compound	system	functional	remark	mean bond length ⟨r⟩ of the stretching bonds [Å]
α-cristobalite SiO2(101) with 4.9 single silanols per nm²	band of the O-H stretch of OH bonded to Hf (the highest in wavenumber of 3 such; one mode per cell) at the reacting site after the step O-Hf(C5H5)(OH)2* + H2O → O-Hf(OH)3* + CpH (earlier: HfCp(NMe2)3 binds at O-H and loses NMe2 as HNMe2, then H2O replaces the grafted group's NMe2 with OH, releasing HNMe2 (twice)), 1.6 nm² cell	DFT (PBEsol)	the product may have lower forms	0.964